According to LAK on r2SCAN geometries, an O atom (bonded to 1 Ga and 2 Zn; 3.27 Å from the defect) at an O vacancy holding one H (charge -1; as H on metal; the missing O was bonded to 1 In and 3 Zn; nearest metals Zn at 1.7 Å, In at 2.0 Å, Zn at 2.3 Å, Zn at 3.1 Å and Zn at 3.2 Å) in a-InGaZnO₄ at a low density of 4.75 g/cm³ (remark: such values missed their lab check; a learned potential made the glass; it may ionize in a larger cell; metals trap two of the electrons, and in HSE06 such forms are almost never as stable as charge +1) has an oxygen-17 quadrupolar coupling C_Q of 4.26 MHz.